TlSe-type thallium indium telluride, (1 0 1) face, 8.1 Å film
functional: PW91
electron affinity: 3.82 eV

BaO4SrTi in I4mm, tetragonal
functional: GGA-PBEsol
elastic constant C33: 198.7 GPa
elastic constant C44: 47.37 GPa
Poisson's ratio (Hill average): 0.280
longitudinal speed of sound in a polycrystal: 6.107 km/s
transverse speed of sound in a polycrystal: 3.374 km/s
elastic Debye temperature: 461.4 K

CHf3NZr in Amm2, orthorhombic, (0 1 0) face, 7.5 Å film
functional: GGA-PBEsol
calculated band gap: 0.00 eV

As2BaOTi2 in P4/mmm, tetragonal, Ti_i^{0} defect, 24-atom cell
functional: GGA-PBE
density of states within about 0.4 eV of the Fermi level: 0.685 states/eV per atom

NiCu2Al in R-3m, (11-20) surface, 6.5 Å film
functional: GGA-PBEsol
density of states within about 0.2 eV of the Fermi level: 0.616 states/eV per atom

HfZrVN3 in P-3m1
functional: revPBE
density of states within about 0.4 eV of the Fermi level: 0.539 states/eV per atom

C15 TaV2, Hf_Ta defect, 1 in 8
functional: PET-MAD-S 1.6 (machine-learned potential)
substitution energy: 0.62 eV

Ga3PAs2 in Imm2, neutral As-on-Ga antisite (next to 2 As and 2 P), 30-atom cell
functional: r2SCAN+D3(BJ)-ATM
calculated widest gap near the Fermi level: 0.723 eV
calculated gap between filled and empty levels: 0.723 eV